Calculated properties

NbMnPt14 (space group P4/mmm, no. 123) by r2SCAN meta-GGA => density of states within about 0.4 eV of the Fermi level 0.946 states/eV per atom, spin polarisation near the Fermi level 6.46 %, largest spin moment on one atom 4.020 μB